First-principles data

compound  case  functional  remark  ¹⁷O quadrupole coupling C_Q (eQV_zz/h) [MHz]
a-InGaZnO4  O atom (bonded to 1 In, 2 Ga and 1 Zn; 2.59 Å from the defect) at interstitial H (charge -1; as H on metal; nearest metals Zn at 1.6 Å, Zn at 1.7 Å, In at 3.2 Å, In at 3.2 Å and Ga at 3.3 Å)  LAK on r2SCAN geometries  such values missed their lab check; a learned potential made the glass; usually not the lowest form at this charge  -1.74